According to r2SCAN+rVV10, Os(0001) on top of BaO-ended BaSnO₃(001) (remark: the interface didn't stay intact) has a spacing of 2.11 Å.